Computed values

According to HSE06 on r²SCAN geometries, an In atom (with a share of the trapped electrons; neighbours O at 2.08, 2.16, 2.38 and 2.40 Å; nearest metal Ga at 2.76 Å; 1.81 Å from the defect) at an O vacancy (charge 0; the missing O was bonded to 2 In and 2 Ga; nearest metals Ga at 1.7 Å, In at 1.8 Å, In at 2.4 Å, Ga at 2.5 Å and In at 3.3 Å) in low-density a-InGaZnO4 model with ρ = 5.53 g·cm⁻³ (remark: such values missed their lab check, which had only other elements; a learned potential made the glass) has a ¹¹⁵In nuclear quadrupole coupling constant (C_Q) of -350 MHz and an EFG asymmetry parameter η of 0.43.